DFT results

ZrIn(041) surface (Cmcm, No. 63) by DFT (PBEsol) → surface energy 1.4 J/m²